First-principles data

DFT-PBE gives Hf2ScKO6 [Amm2, No. 38] a longest distance from K to its first shell of neighbours of 3.654 Å.
RPBE predicts that Al2InAs3 [P3m1, No. 156] has a shear modulus (Hill average) of 33.65 GPa, a Young's modulus (Hill average) of 84.22 GPa, an elastic constant C11 of 106.6 GPa, an elastic constant C12 of 33.93 GPa and an elastic constant C13 of 27.84 GPa.
DFT (LDA) gives InGa2PAs2 [Imm2] (-2% biaxial strain in the (001) plane) an electron effective mass of 0.04 electron masses.
PET-OMAD-S+D3(BJ) (machine-learned potential) predicts that GaB2AsSb2 [Imm2, No. 44] has a lowest optical phonon at the zone centre (negative if imaginary) of 86.57 cm⁻¹.